DFT results

At the r2SCAN meta-GGA level, the V_O defect in sapphire (aluminium oxide) (in the q = -2 charge state) (remark: leaves out electrons in basins with no nucleus) shows a Bader charge on a single Al atom at 1.1 Å from the defect centre of 2.06 e, a Bader charge on a single Al atom at 1.8 Å from the defect centre of 2.45 e, a Bader charge on a single Al atom at 1.9 Å from the defect centre of 1.24 e, a Bader charge on a single Al atom at 2.0 Å from the defect centre of 2.24 e, an average partial charge from Bader analysis of 2 oxygen atoms 2.6 Å away from the defect center of -1.69 e and an average partial charge from Bader analysis of 4 oxygen atoms 2.7 Å away from the defect center of -1.69 e.
At the r2SCAN meta-GGA level, Ge on N's site in wurtzite AlN (P63mc) (charge -1) shows an average partial charge from Bader analysis of 4 aluminum atoms 2.2 Å away from the defect center of 2.33 e, a Bader charge on a single Al atom at 2.9 Å from the defect centre of 2.42 e and an average partial charge from Bader analysis of 10 nitrogen atoms 3.2 Å away from the defect center of -2.42 e.
According to r²SCAN on r²SCAN+rVV10 geometries, a surface Al atom (bonded to 6 Ni and 3 Al, and to Cl of the adsorbate; 0.1 Å above the adsorbate-free surface's top heavy atom; one of 4 alike) beside intact adsorbed ZrCl4 on clean NiAl(110) (θ = 1.08 nm⁻²) has a ground-state Bader charge of Al of 1.69 e and a Bader charge on Al in the core-hole state, including the charge of the hole of 0.16 e.
At the r²SCAN on r²SCAN+rVV10 geometries level, a surface Al atom (bonded to 6 Ru and 4 Al, and to Cl and Si of the adsorbate; level with the adsorbate-free surface's top heavy atom) beside reacted SiCl2 (split into ClSi (on Al and Ru) and Cl (on Al and Ru)) on clean RuAl(110) (θ = 1.00 nm⁻²) (remark: other products may be lower) shows a ground-state Bader charge of Al of 1.99 e and a Bader charge on Al in the core-hole state, including the charge of the hole of 0.59 e.